Ti3Nb2Cr2 [C2/m] by GGA-PBEsol (remark: without LO-TO splitting) → highest Γ-point phonon frequency 287 cm-1
Ba2ZnO3 [P-3m1] by LDA (remark: without LO-TO splitting) → highest Γ-point phonon frequency 448 cm-1
HfTiS2Se2 [Cm] by r2SCAN+rVV10 (remark: without LO-TO splitting) → highest Γ-point phonon frequency 330 cm-1
mercurous fluoride [I4/mmm] by LDA (remark: without LO-TO splitting) → highest Γ-point phonon frequency 343 cm-1
Li4ZrS4 [I-42m] by SevenNet-0 (machine-learned potential) (remark: without LO-TO splitting) → highest Γ-point phonon frequency 435 cm-1
SnBiAs2 [R3m] by r2SCAN+rVV10 (remark: without LO-TO splitting) → highest Γ-point phonon frequency 189 cm-1
TiIrGe [P-62m] by HSE (remark: without LO-TO splitting) → highest Γ-point phonon frequency 308 cm-1
SnSi7 [I-42m], in the GeSi7 lattice by CHGNet 0.3.0 (machine-learned potential) (remark: without LO-TO splitting) → highest Γ-point phonon frequency 465 cm-1
ZrS2I2 [P-1] by SevenNet-0+D3(BJ) (machine-learned potential) (remark: without LO-TO splitting) → highest Γ-point phonon frequency 492 cm-1
Ta2Ti3 [C2/m] by EAM (force field) (remark: without LO-TO splitting) → highest Γ-point phonon frequency 268 cm-1
MgY2Ni4Si3 [P-4m2] by PET-OMat-S (machine-learned potential) (remark: without LO-TO splitting) → highest Γ-point phonon frequency 363 cm-1
Fe5Sn [Cmmm] by PET-OMat-S (machine-learned potential) (remark: without LO-TO splitting) → highest Γ-point phonon frequency 298 cm-1
Ca3MoO6 [C2/m] by PET-OMAD-S (machine-learned potential) (remark: without LO-TO splitting) → highest Γ-point phonon frequency 775 cm-1
Ni4TiSi3 [Cmm2] by GGA-PBEsol (remark: without LO-TO splitting) → highest Γ-point phonon frequency 402 cm-1
C4H5N3O2 [P1], at 1.5 GPa by rVV10 (remark: doubtful: it relaxed to a cell whose proportions differ from the given one's by over 8%; without LO-TO splitting) → highest Γ-point phonon frequency 3160 cm-1
Cd4Sb2S [I4/mmm] by PET-MAD-S 1.6 (machine-learned potential) (remark: without LO-TO splitting) → highest Γ-point phonon frequency 250 cm-1
Hg3SeTe2 [I-4m2] by PET-OMat-S (machine-learned potential) (remark: without LO-TO splitting) → highest Γ-point phonon frequency 138 cm-1
Ti5Zn3 [Cmmm] by PET-OMAD-S (machine-learned potential) (remark: without LO-TO splitting) → highest Γ-point phonon frequency 267 cm-1
CrIr2Sn [Fm-3m] by GGA-PBEsol (remark: without LO-TO splitting) → highest Γ-point phonon frequency 213 cm-1
TiMo2Se2Te4 [P3m1] by rVV10 (remark: without LO-TO splitting) → highest Γ-point phonon frequency 280 cm-1
AuBe5-type UNi5, +1% isotropic strain within the (001) plane by r²SCAN (remark: without LO-TO splitting) → highest Γ-point phonon frequency 400 cm-1
CsAsH [C2/m] by GGA-PBEsol (remark: without LO-TO splitting) → highest Γ-point phonon frequency 1945 cm-1
Ti2Rh3 [Immm] by PET-MAD-S 1.6 (machine-learned potential) (remark: without LO-TO splitting) → highest Γ-point phonon frequency 296 cm-1
YNi4SnAl2 [R-3m] by MACE-MPA-0 (machine-learned potential) (remark: without LO-TO splitting) → highest Γ-point phonon frequency 315 cm-1
scandium phosphate [Cmcm] by SevenNet-l3i5+D3(BJ) (machine-learned potential) (remark: without LO-TO splitting) → highest Γ-point phonon frequency 1126 cm-1
RhTi4Al5 [P4/mmm] by HSE (remark: without LO-TO splitting) → highest Γ-point phonon frequency 359 cm-1
LaTlSe2 [R-3m] by PET-OMat-S (machine-learned potential) (remark: without LO-TO splitting) → highest Γ-point phonon frequency 147 cm-1
Ga3B3As4Bi2 [P3m1] by SevenNet-l3i5 (machine-learned potential) (remark: without LO-TO splitting) → highest Γ-point phonon frequency 642 cm-1
rhombohedral Ba2BiTaO6 by GGA-PBEsol (remark: without LO-TO splitting) → highest Γ-point phonon frequency 763 cm-1
Ba3SrTi4O10 [I4/mmm] by MACE-MPA-0 (machine-learned potential) (remark: without LO-TO splitting) → highest Γ-point phonon frequency 552 cm-1
C28H26N4S4 [P-1], at 3 GPa by rVV10 (remark: doubtful: the cell isn't fully relaxed; without LO-TO splitting) → highest Γ-point phonon frequency 3052 cm-1
VB3 [R-3m] by PET-MAD-S 1.6 (machine-learned potential) (remark: without LO-TO splitting) → highest Γ-point phonon frequency 975 cm-1